DFT results

trigonal C1 N1 Ti1 W1 (P3̄m1) (+1.5% biaxial strain parallel to (0001), zero out-of-plane strain) was studied in PBEsol, where its computed bandgap energy equals 0.00 eV.